Calculated properties

formula  space group  system  theory  remark  result
cubic TaMo15  Pm-3m  +1.5% biaxial strain in the (001) plane  HSE06  doubtful  strain energy Es 12.22 meV atom⁻¹
orthorhombic Hf2TiVO8  Pmm2  +1.6% uniaxial strain along [010]  PET-OMat-S (machine-learned potential)  -  strain energy Es 2.563 meV atom⁻¹; uniaxial stress (+ tensile, − compressive) 3.982 GPa
Sr2CdGeN  P21/m  -3% biaxial strain in the (001) plane  HSE06  doubtful  strain energy Es 14.83 meV atom⁻¹
hexagonal FeB (iron monoboride)  P-6m2  -0.75% uniaxial strain along [1-100]  MACE-MPA-0 (machine-learned potential)  -  strain energy Es 0.396 meV atom⁻¹; uniaxial stress (+ tensile, − compressive) -2.067 GPa
trigonal ordered MoS0.75Se0.25Te  P3m1  +3% biaxial strain in the (0001) plane, other dimensions held  rev-vdW-DF2  -  strain energy Es 22.43 meV atom⁻¹; average in-plane stress (σxx + σyy)/2 (tensile > 0) 5.311 GPa
Na3CrH6  C2/m  -1.5% biaxial strain in the (001) plane, other dimensions held  SevenNet-l3i5 (machine-learned potential)  -  strain energy Es 1.017 meV atom⁻¹; average in-plane stress (σxx + σyy)/2 (tensile > 0) -0.979 GPa
monoclinic ordered Ge0.875Si0.125  Cm  +2.25% uniaxial strain along [100], other dimensions held  Tersoff (force field)  -  strain energy Es 5.577 meV atom⁻¹; uniaxial stress (+ tensile, − compressive) 3.537 GPa
quaternary Heusler CrFeCoGe  -  +1.6% biaxial strain in the (001) plane, other dimensions held  MACE-MPA-0 (machine-learned potential)  -  strain energy Es 6.601 meV atom⁻¹; average in-plane stress (σxx + σyy)/2 (tensile > 0) 5.367 GPa
monoclinic Ge2Bi2Te5  Cm  -0.8% biaxial strain in the (100) plane  GGA-PBEsol  -  strain energy Es 1.393 meV atom⁻¹; average in-plane stress (σxx + σyy)/2 (tensile > 0) -0.842 GPa
Sn4Si3Ge  P3m1  +1.5% biaxial strain in the (0001) plane  PET-OMAD-S (machine-learned potential)  -  strain energy Es 4.285 meV atom⁻¹; average in-plane stress (σxx + σyy)/2 (tensile > 0) 1.636 GPa
cubic CrFe3Te4  P-43m  -2% biaxial strain in the (001) plane  r²SCAN  doubtful  strain energy Es 1.756 meV atom⁻¹; average in-plane stress (σxx + σyy)/2 (tensile > 0) -0.459 GPa
BeZn3Se4  P-43m  -3% uniaxial strain along [001]  PET-MAD-S 1.6 (machine-learned potential)  -  strain energy Es 3.412 meV atom⁻¹; uniaxial stress (+ tensile, − compressive) -1.704 GPa